Relaxed structures from a DFT study of the gas-phase protolysis Cu(iPr-amd) + (CH3)2NNH2 → Cu(CH3N(CH3)NH) + HiPr-amd; HiPr-amd: N,N'-diisopropylacetamidine, iPr-amd: N,N'-diisopropylacetamidinate

They can include metastable forms and fragments. Learned potentials proposed many of the starting structures.

The reactants' complex (10 C, 1 Cu, 25 H and 4 N atoms, singlet), relaxed in ωB97X-D3(BJ):
40
pbc="F F F"
Cu 0.886 -0.498 0.859
C -1.361 -0.82 -2.507
H -0.668 -1.208 -3.268
H -2.088 -1.618 -2.289
H -1.904 0.026 -2.942
C -0.612 -0.441 -1.241
N 0.173 -1.362 -0.65
C 0.495 -2.644 -1.247
H -0.351 -3.01 -1.857
C 1.731 -2.544 -2.15
H 1.574 -1.811 -2.957
H 1.982 -3.516 -2.608
H 2.595 -2.204 -1.557
C 0.722 -3.665 -0.133
H -0.176 -3.755 0.498
H 0.972 -4.659 -0.539
H 1.556 -3.336 0.511
N -0.696 0.735 -0.661
C -1.628 1.751 -1.125
H -1.657 1.805 -2.231
C -3.051 1.473 -0.625
H -3.756 2.262 -0.939
H -3.055 1.421 0.476
H -3.423 0.508 -1.004
C -1.15 3.12 -0.637
H -1.809 3.928 -0.996
H -1.145 3.154 0.466
H -0.128 3.325 -0.995
C 2.541 0.548 3.051
H 3.399 0.445 2.376
H 2.399 -0.384 3.616
H 2.734 1.376 3.758
N 1.341 0.817 2.251
C 0.151 0.969 3.108
H 0.282 1.819 3.806
H -0.723 1.147 2.467
H -0.008 0.048 3.686
N 1.575 2 1.47
H 1.386 2.819 2.05
H 0.893 1.982 0.71
